Calculated properties

With DFT (r2SCAN), we obtain for Cu3Au-type Ir3Nb(311) (7.0 Å thick film) an average nearest-neighbor distance ⟨d_NN⟩ of 2.625 Å, an extent of the slab's atomic coordinates along the surface normal of 5.565 Å and a shortest interatomic distance of 2.608 Å. With DFT (r2SCAN), we obtain for Mo2V7(100) [C2/m, monoclinic] (13.5 Å thick film) an average nearest-neighbor distance ⟨d_NN⟩ of 2.528 Å, an extent of the slab's atomic coordinates along the surface normal of 11.79 Å and a shortest interatomic distance of 2.459 Å. Calculations on the (100) surface of IrGeSe [P21] (11.2 Å film) with DFT (r2SCAN) yield an average nearest-neighbor distance ⟨d_NN⟩ of 2.408 Å, an extent of the slab's atomic coordinates along the surface normal of 9.679 Å and a shortest interatomic distance of 2.330 Å. With DFT (r2SCAN), we obtain for Mo3Ti(010) [P21/m, monoclinic] (8.8 Å thick film) an average nearest-neighbor distance ⟨d_NN⟩ of 2.625 Å, an extent of the slab's atomic coordinates along the surface normal of 6.585 Å and a shortest interatomic distance of 2.574 Å. Calculations on PdRa2O3(001) [Immm, orthorhombic] (6.7 Å thick film) with hybrid DFT (HSE06) yield an average nearest-neighbor distance ⟨d_NN⟩ of 2.306 Å, an extent of the slab's atomic coordinates along the surface normal of 4.082 Å and a shortest interatomic distance of 2.041 Å. Calculations on InCu4Mn(10-10) [P63mc, hexagonal] (4.2 Å thick film) with DFT-PBEsol yield an average nearest-neighbor distance ⟨d_NN⟩ of 2.489 Å, an extent of the slab's atomic coordinates along the surface normal of 2.968 Å and a shortest interatomic distance of 2.375 Å. Calculations on ZnLiRbO2(100) [I-4m2, tetragonal] (5.2 Å thick film) with hybrid DFT (HSE06) yield an average nearest-neighbor distance ⟨d_NN⟩ of 2.047 Å, an extent of the slab's atomic coordinates along the surface normal of 4.123 Å and a shortest interatomic distance of 1.805 Å. With DFT (r2SCAN), we obtain for InAu2Lu2(100) [P4/mbm, tetragonal] (11.6 Å thick film) an average nearest-neighbor distance ⟨d_NN⟩ of 2.873 Å, an extent of the slab's atomic coordinates along the surface normal of 9.909 Å and a shortest interatomic distance of 2.840 Å. Calculations on a (101) surface slab of AgSc4Mg (≈13 Å thick, Sc → Zr substitution at the outermost Sc sites) with DFT-PBEsol yield an average nearest-neighbor distance ⟨d_NN⟩ of 3.009 Å, a separation of the outermost nuclei along the surface normal of 11.12 Å and a nearest-neighbour separation between a substitutional atom and the host film of 2.970 Å. Calculations on NiRb3O2(100) [P42/mnm, tetragonal] (9.3 Å thick film) with DFT (r2SCAN) yield an average nearest-neighbor distance ⟨d_NN⟩ of 2.192 Å, an extent of the slab's atomic coordinates along the surface normal of 7.173 Å and a shortest interatomic distance of 1.703 Å. With DFT (r2SCAN), we obtain for the (101) surface of FeCo2Al3 [P4/mmm] (10.7 Å film) an average nearest-neighbor distance ⟨d_NN⟩ of 2.431 Å, an extent of the slab's atomic coordinates along the surface normal of 9.956 Å and a shortest interatomic distance of 2.398 Å. Calculations on a two-dimensional structure of UO2F2 [R-3m, rhombohedral] (4 layers thick) with r2SCAN+D3(BJ) yield an average nearest-neighbor distance ⟨d_NN⟩ of 2.021 Å, a separation of the outermost nuclei along the surface normal of 18.90 Å and a mean interlayer distance of 5.135 Å. Calculations on Pd4W(001) [I4/m, tetragonal] (9.6 Å thick film) with DFT (r2SCAN) yield an average nearest-neighbor distance ⟨d_NN⟩ of 2.640 Å, an extent of the slab's atomic coordinates along the surface normal of 7.787 Å and a shortest interatomic distance of 2.554 Å. Calculations on a (110) film of PdNi2Zn3 (about 8 Å thick, with Mn for the outermost Ni) with DFT-PBEsol yield an average nearest-neighbor distance ⟨d_NN⟩ of 2.508 Å, a separation of the outermost nuclei along the surface normal of 6.428 Å and a nearest-neighbour separation between a substitutional atom and the host film of 2.476 Å. With DFT-PBEsol, we obtain for Ti2CoSe4(110) [C2/m, monoclinic] (10.0 Å thick film) an average nearest-neighbor distance ⟨d_NN⟩ of 2.397 Å, an extent of the slab's atomic coordinates along the surface normal of 9.346 Å and a shortest interatomic distance of 2.323 Å. Calculations on InAu2Mg3(110) [Pmc21, orthorhombic] (11.9 Å thick film) with DFT (r2SCAN) yield an average nearest-neighbor distance ⟨d_NN⟩ of 2.724 Å, an extent of the slab's atomic coordinates along the surface normal of 10.29 Å and a shortest interatomic distance of 2.604 Å. With DFT-PBEsol, we obtain for a (10-10) surface slab of Al3NiSc3Si2 (roughly 11 angstroms thick, using the ordered phase's crystallographic axes, outermost scandium atoms replaced by yttrium) an average nearest-neighbor distance ⟨d_NN⟩ of 2.579 Å, a separation of the outermost nuclei along the surface normal of 10.51 Å and a nearest-neighbour separation between a substitutional atom and the host film of 2.805 Å. With DFT (r2SCAN), we obtain for In3Sc2Ca(101) [P4/mmm, tetragonal] (13.6 Å thick film) an average nearest-neighbor distance ⟨d_NN⟩ of 3.072 Å, an extent of the slab's atomic coordinates along the surface normal of 12.18 Å and a shortest interatomic distance of 2.926 Å. Calculations on the (311) surface of Ni3Si [Pm-3m] (6.3 Å film) with DFT (r2SCAN) yield an average nearest-neighbor distance ⟨d_NN⟩ of 2.261 Å, an extent of the slab's atomic coordinates along the surface normal of 4.911 Å and a shortest interatomic distance of 2.214 Å. With DFT-PBEsol, we obtain for a (010) surface slab of In2ZnBa5 (roughly 7 angstroms thick, using the ordered phase's crystallographic axes, outermost barium atoms replaced by strontium) an average nearest-neighbor distance ⟨d_NN⟩ of 3.435 Å, a separation of the outermost nuclei along the surface normal of 6.013 Å and a nearest-neighbour separation between a substitutional atom and the host film of 3.346 Å. Calculations on BiGaPt2Zr2(110) [I-42d, tetragonal] (6.7 Å thick film) with DFT (r2SCAN) yield an average nearest-neighbor distance ⟨d_NN⟩ of 2.640 Å, an extent of the slab's atomic coordinates along the surface normal of 5.129 Å and a shortest interatomic distance of 2.551 Å. With DFT (r2SCAN), we obtain for Ni3Pt3Fe(11-20) [R3m, rhombohedral] (5.3 Å thick film) an average nearest-neighbor distance ⟨d_NN⟩ of 2.440 Å, an extent of the slab's atomic coordinates along the surface normal of 4.077 Å and a shortest interatomic distance of 2.351 Å. With DFT-PBEsol, we obtain for a (11-20) surface slab of ZnIrLa (≈11 Å thick, Ir → Co substitution at the outermost Ir sites) an average nearest-neighbor distance ⟨d_NN⟩ of 2.589 Å, a separation of the outermost nuclei along the surface normal of 8.750 Å and a nearest-neighbour separation between a substitutional atom and the host film of 2.285 Å. With hybrid DFT (HSE06), we obtain for InSnAuSe3(110) [Cmcm, orthorhombic] (11.5 Å thick film) an average nearest-neighbor distance ⟨d_NN⟩ of 2.556 Å, an extent of the slab's atomic coordinates along the surface normal of 10.74 Å and a shortest interatomic distance of 2.449 Å.